isotropic Eliashberg theory in PBEsol gives cubic Laves phase YbAl2 a superconducting temperature by isotropic Eliashberg theory of 0.0 K.
isotropic Eliashberg theory in PBEsol gives KBaHg2 (space group Fm-3m, no. 225) a superconducting temperature by isotropic Eliashberg theory of 2.0 K.